{"compound": "tetragonal TiAu₂", "space_group": "No. 139", "system": "substitutional Y on the Ti site (Y_Ti), 1 in every 9 substituted", "method": "DFT-r2SCAN", "electronic density of states near the Fermi level (within about 0.4 eV) [states/eV per atom]": 0.501, "spin polarisation in the vicinity of the Fermi level [%]": 38.66, "total spin magnetic moment of the cell [μB]": 4.336, "highest spin moment of any atom [μB]": 0.608}
{"compound": "tetragonal La₂Ni₂Ga", "space_group": "No. 127", "method": "DFT-r2SCAN", "electronic density of states near the Fermi level (within about 0.4 eV) [states/eV per atom]": 0.684}
{"compound": "monoclinic Zr₈C₃N₄", "space_group": "No. 12", "system": "neutral C vacancy (V_C) (site 1 of 2), 30-atom simulation cell", "method": "DFT-HSE06", "electronic density of states near the Fermi level (within about 0.4 eV) [states/eV per atom]": 0.244}
{"compound": "NiSn2", "space_group": "Fm-3m", "system": "neutral Ni vacancy, 24-atom cell", "method": "DFT (LDA)", "remark": "doubtful", "electronic density of states near the Fermi level (within about 0.4 eV) [states/eV per atom]": 0.405}
{"compound": "Co2Pt3Cu3", "space_group": "R3m", "method": "DFT-PBEsol", "electronic density of states near the Fermi level (within about 0.4 eV) [states/eV per atom]": 0.946, "spin polarisation in the vicinity of the Fermi level [%]": -38.56, "highest spin moment of any atom [μB]": 1.813}
{"compound": "tetragonal Mg₅GaSn", "space_group": "No. 123", "method": "optB88-vdW", "electronic density of states near the Fermi level (within about 0.4 eV) [states/eV per atom]": 0.301}
{"compound": "SrRh6GeAs3", "space_group": "P-6m2", "system": "Sb substituting for As, 1 in 9", "method": "r2SCAN+SOC", "electronic density of states near the Fermi level (within about 0.4 eV) [states/eV per atom]": 0.451}
{"compound": "cubic AgAl₇", "space_group": "No. 225", "method": "rVV10", "electronic density of states near the Fermi level (within about 0.4 eV) [states/eV per atom]": 0.381}
{"compound": "monoclinic Y₆Sb₅Se", "space_group": "No. 12", "method": "HSEsol", "electronic density of states near the Fermi level (within about 0.4 eV) [states/eV per atom]": 0.185}
{"compound": "Nb14FePt", "space_group": "P4/mmm", "method": "DFT-r2SCAN", "electronic density of states near the Fermi level (within about 0.4 eV) [states/eV per atom]": 0.824}
{"compound": "rhombohedral MgSc₂Au₄Al", "space_group": "No. 166", "system": "substitutional In on the Mg site (In_Mg), 1 in every 4 substituted", "method": "DFT-PBEsol", "electronic density of states near the Fermi level (within about 0.4 eV) [states/eV per atom]": 0.447}
{"compound": "trigonal Ca₃PtGa₃Sn₂", "space_group": "No. 157", "method": "DFT-r2SCAN", "electronic density of states near the Fermi level (within about 0.4 eV) [states/eV per atom]": 0.346}
{"compound": "monoclinic BaAu₈Cu₄", "space_group": "No. 12", "system": "substitutional Ag on the Au site (Ag_Au) (14-fold site), 1 in every 16 substituted", "method": "N12", "electronic density of states near the Fermi level (within about 0.4 eV) [states/eV per atom]": 0.252}
{"compound": "LaScAu4In2", "space_group": "R-3m", "system": "Pd substituting for Au (14-fold site), 1 in 16", "method": "DFT-PBEsol", "electronic density of states near the Fermi level (within about 0.4 eV) [states/eV per atom]": 0.461}
{"compound": "triclinic Sn₃Ge₄", "space_group": "No. 1", "system": "substitutional As on the Sn site (As_Sn) (site 2 of 6), 1 in every 12 substituted", "method": "DFT (LDA)", "electronic density of states near the Fermi level (within about 0.4 eV) [states/eV per atom]": 0.161}
{"compound": "cubic iron monosilicide", "space_group": "No. 221", "system": "substitutional Zn on the Si site (Zn_Si), 1 in every 16 substituted", "method": "DFT-HSE06", "remark": "doubtful: the average over energy may be far from the value at the Fermi level itself, and can even change the other way", "electronic density of states near the Fermi level (within about 0.4 eV) [states/eV per atom]": 0.098}
{"compound": "trigonal ZrNb₃CN₃", "space_group": "No. 156", "method": "TM", "electronic density of states near the Fermi level (within about 0.4 eV) [states/eV per atom]": 0.381}
{"compound": "orthorhombic FeCd₆", "space_group": "No. 63", "method": "LAK", "electronic density of states near the Fermi level (within about 0.4 eV) [states/eV per atom]": 0.415, "spin polarisation in the vicinity of the Fermi level [%]": -39.37, "highest spin moment of any atom [μB]": 2.914}
{"compound": "orthorhombic IrBi₃O₇", "space_group": "No. 63", "system": "substitutional P on the Bi site (P_Bi) (4-fold site), 1 in every 12 substituted", "method": "DFT-r2SCAN", "remark": "doubtful: the cell's symmetry or starting geometry may have kept it from a lower structure", "electronic density of states near the Fermi level (within about 0.4 eV) [states/eV per atom]": 0.319}
{"compound": "CaTi2InGa3", "space_group": "Fmm2", "method": "SCAN+rVV10", "electronic density of states near the Fermi level (within about 0.4 eV) [states/eV per atom]": 0.734, "energy of mixing ΔE_mix (reference states: CaTi₂Ga₄ and CaTi₂In₄, both in space group I4/mmm) [meV atom⁻¹]": 22.54}
{"compound": "trigonal Zr₅Te₆", "space_group": "No. 164", "system": "substitutional W on the Zr site (W_Zr) (site 2 of 4), 1 in every 15 substituted", "method": "WC", "electronic density of states near the Fermi level (within about 0.4 eV) [states/eV per atom]": 0.657}
{"compound": "HfWSi", "space_group": "Pnma", "method": "AM05", "electronic density of states near the Fermi level (within about 0.4 eV) [states/eV per atom]": 0.404}
{"compound": "tetragonal VWCr₂", "space_group": "No. 123", "method": "r2SCAN+SOC", "electronic density of states near the Fermi level (within about 0.4 eV) [states/eV per atom]": 0.592}
{"compound": "monoclinic CaPd₆Sn₆", "space_group": "No. 12", "system": "substitutional In on the Sn site (In_Sn) (site 2 of 3), 1 in every 12 substituted", "method": "mBEEF", "electronic density of states near the Fermi level (within about 0.4 eV) [states/eV per atom]": 0.407}